DFT (PBE) predicts that tetragonal MgLaScO4 [I4mm] has a harmonic mean of the directional hole effective masses of 2.356 mₑ. DFT-LDA gives rhombohedral LaYAl2O6 [R32] (remark: doubtful) a harmonic mean of the directional hole effective masses of 0.975 mₑ. AM05 gives monoclinic In2GaAlN4 [Cm] a harmonic mean of the directional hole effective masses of 0.250 mₑ. DFT (PBEsol) gives cubic PbTiO3 (lead titanate) [Pm-3m] (with the lattice vectors of PbZrO3) (remark: doubtful) a harmonic mean of the directional hole effective masses of 1.697 mₑ.